InGaSb2 (Pmc21), (110) surface, 11.6 Å film by DFT (LDA) → electron affinity (EA) 4.24 eV
ZrI2, sheet by r²SCAN+D3(BJ)-ATM → electron affinity (EA) 3.78 eV
(010) monoclinic GeSi5 surface (P21/m), H-terminated 7.7 Å slab by DFT (LDA) → electron affinity (EA) 3.67 eV
(010) monoclinic Ga2AlAsSe3 surface (Cm), 5.8-Å-thick slab by HSE12 (remark: doubtful: the cell's symmetry or starting geometry may have kept it from a lower structure) → electron affinity (EA) 4.13 eV
Si2Se, neutral silicon antisite on the selenium site in a sheet, 24 atoms per supercell by BLYP → electron affinity (EA) 4.26 eV
rhombohedral Te2As2S (R-3m), ultrathin sheet, 2 monolayers by HSE12s → electron affinity (EA) 3.90 eV
tetragonal YbOBr (P4/nmm), ultrathin sheet, 3 monolayers by optB86b-vdW (remark: 4f levels left out) → electron affinity (EA) 2.92 eV
(100) orthorhombic GaB2As2Sb surface (Imm2), 3.5-Å-thick slab by DFT-HSE06 → electron affinity (EA) 3.54 eV